ZnGa4Al5 [P-1], Sn substituting for Ga (site 2 of 2), 1 in 20 / LDA / density of states within about 0.4 eV of the Fermi energy: 0.367 states/eV per atom
Ta3TiV6W2 [R3m, #160] / vdW-DF2 / density of states within about 0.4 eV of the Fermi energy: 1.066 states/eV per atom
MnPd14Ga [P4/mmm] / r²SCAN / density of states within about 0.4 eV of the Fermi energy: 1.046 states/eV per atom / spin polarisation near the Fermi level: -11.78 % / highest spin magnetic moment among all atomic sites: 4.273 μB
CrNi5 [P-62m, #189], Mn dopant on a Ni site (MnNi) (next to 3 Cr and 9 Ni), 1 in every 30 substituted / r²SCAN+rVV10 / density of states within about 0.4 eV of the Fermi energy: 1.171 states/eV per atom / spin polarisation near the Fermi level: -16.00 % / M_tot per cell: 36.85 μB / highest spin magnetic moment among all atomic sites: 3.556 μB